First-principles data

When cubic ordered Zr0.5Ti0.5Cu [Fm-3m] is calculated with DFT-r2SCAN, the unscreened plasma energy of free electrons is 3.97 eV, the lowest plasmon is 14.00 eV, the plasmonic quality −ε1/ε2 at 633 nm is 0.22, the sunlight absorbed by an opaque piece is 43 %, the daylight through a 10 nm film is 43 % and the mean interband ε2 from 800 to 2500 nm is 38. When tetragonal magnesium aluminum silicide MgAlSi [P4/nmm] is calculated with DFT-r2SCAN, the unscreened plasma energy of free electrons is 7.02 eV, the least unscreened plasma energy over polarisations is 4.57 eV, the lowest plasmon is 15.32 eV, the plasmonic quality −ε1/ε2 at 633 nm is 0.11, the sunlight absorbed by an opaque piece is 34 % and the daylight through a 10 nm film is 35 %. When tetragonal Hf-Fe-Ru compound Hf3FeRu4 [P4/mmm] is calculated with DFT-r2SCAN, the unscreened plasma energy of free electrons is 4.43 eV, the least unscreened plasma energy over polarisations is 4.20 eV, the lowest plasmon is 15.32 eV, the sunlight absorbed by an opaque piece is 46 %, the daylight through a 10 nm film is 17 % and the width of hyperbolic range is 0.00 eV. We ran DFT-r2SCAN on hexagonal Sr-Pd-In compound Sr2Pd3In [P63/mmc] and found that its unscreened plasma energy of free electrons is 3.93 eV, its least unscreened plasma energy over polarisations is 3.38 eV, its lowest plasmon is 7.90 eV, its plasmonic quality −ε1/ε2 at 633 nm is 0.36, its sunlight absorbed by an opaque piece is 40 % and its daylight through a 10 nm film is 35 %. We ran DFT-r2SCAN on tetragonal Ti-Pd-Cu compound TiPd2Cu [P4/mmm] and found that its unscreened plasma energy of free electrons is 4.13 eV, its least unscreened plasma energy over polarisations is 3.63 eV, its lowest plasmon is 10.14 eV, its sunlight absorbed by an opaque piece is 45 %, its daylight through a 10 nm film is 19 % and its width of hyperbolic range is 0.00 eV. When hexagonal La-Sn compound LaSn3 [P63/mmc] is calculated with DFT-r2SCAN, the unscreened plasma energy of free electrons is 5.42 eV, the least unscreened plasma energy over polarisations is 4.23 eV, the lowest plasmon is 12.79 eV, the plasmonic quality −ε1/ε2 at 633 nm is 0.48, the sunlight absorbed by an opaque piece is 31 % and the daylight through a 10 nm film is 19 %. When MgAg6Zn8 [R-3] is calculated with DFT-r2SCAN, the unscreened plasma energy of free electrons is 6.06 eV, the least unscreened plasma energy over polarisations is 5.35 eV, the lowest plasmon is 9.57 eV, the plasmonic quality −ε1/ε2 at 633 nm is 1.4, the sunlight absorbed by an opaque piece is 20 % and the daylight through a 10 nm film is 22 %. When tetragonal yttrium scandium ruthenium silicide YScRuSi2 [I-4m2] is calculated with DFT-r2SCAN, the unscreened plasma energy of free electrons is 3.73 eV, the least unscreened plasma energy over polarisations is 3.21 eV, the lowest plasmon is 16.67 eV, the sunlight absorbed by an opaque piece is 49 %, the daylight through a 10 nm film is 23 % and the width of hyperbolic range is 0.00 eV. We ran r2SCAN+rVV10 on trigonal Ba-Pd-Bi compound Ba2PdBi6 [P-3m1] and found that its unscreened plasma energy of free electrons is 3.75 eV, its least unscreened plasma energy over polarisations is 3.03 eV, its lowest plasmon is 10.57 eV, its plasmonic quality −ε1/ε2 at 633 nm is 0.51, its sunlight absorbed by an opaque piece is 34 % and its daylight through a 10 nm film is 26 %. When orthorhombic Y-Ag-Zn compound YAg5Zn2 [Immm] is calculated with DFT-r2SCAN, the unscreened plasma energy of free electrons is 5.49 eV, the least unscreened plasma energy over polarisations is 5.17 eV, the lowest plasmon is 8.93 eV, the plasmonic quality −ε1/ε2 at 633 nm is 1.5, the sunlight absorbed by an opaque piece is 26 % and the daylight through a 10 nm film is 40 %. When YAu3Al3 [P21/m] is calculated with DFT-r2SCAN, the unscreened plasma energy of free electrons is 4.34 eV, the least unscreened plasma energy over polarisations is 3.05 eV, the lowest plasmon is 13.65 eV, the sunlight absorbed by an opaque piece is 39 %, the daylight through a 10 nm film is 26 % and the width of hyperbolic range is 0.00 eV. When tetragonal ordered Zr1.5Ti0.5Cu [P4/mmm] is calculated with DFT-r2SCAN, the unscreened plasma energy of free electrons is 3.63 eV, the least unscreened plasma energy over polarisations is 2.76 eV, the lowest plasmon is 15.73 eV, the plasmonic quality −ε1/ε2 at 633 nm is 0.33, the sunlight absorbed by an opaque piece is 38 % and the daylight through a 10 nm film is 27 %. When BaPd4Sn2 [I4/mcm] is calculated with DFT-r2SCAN, the unscreened plasma energy of free electrons is 4.03 eV, the least unscreened plasma energy over polarisations is 3.84 eV, the lowest plasmon is 18.95 eV, the plasmonic quality −ε1/ε2 at 633 nm is 0.49, the sunlight absorbed by an opaque piece is 41 % and the daylight through a 10 nm film is 43 %. When hexagonal La-Rh-Pd-In compound La3Rh2PdIn3 [P-62m] is calculated with DFT-r2SCAN, the unscreened plasma energy of free electrons is 3.32 eV, the least unscreened plasma energy over polarisations is 2.56 eV, the lowest plasmon is 11.99 eV, the plasmonic quality −ε1/ε2 at 633 nm is 0.03, the sunlight absorbed by an opaque piece is 43 % and the daylight through a 10 nm film is 26 %. We ran DFT-r2SCAN on monoclinic Sc6SiSe5 [C2/m] and found that its unscreened plasma energy of free electrons is 3.68 eV, its least unscreened plasma energy over polarisations is 3.37 eV, its lowest plasmon is 18.25 eV, its sunlight absorbed by an opaque piece is 55 %, its daylight through a 10 nm film is 57 % and its width of hyperbolic range is 0.00 eV. When tetragonal Sc-Zr-In compound Sc4ZrIn3 [I4/mmm] is calculated with DFT-r2SCAN, the unscreened plasma energy of free electrons is 2.63 eV, the least unscreened plasma energy over polarisations is 1.72 eV, the lowest plasmon is 13.33 eV, the plasmonic quality −ε1/ε2 at 633 nm is 0.03, the sunlight absorbed by an opaque piece is 43 % and the daylight through a 10 nm film is 28 %.